r2SCAN predicts that CsIr3O6 [Cmcm] has a bulk modulus of 64 GPa.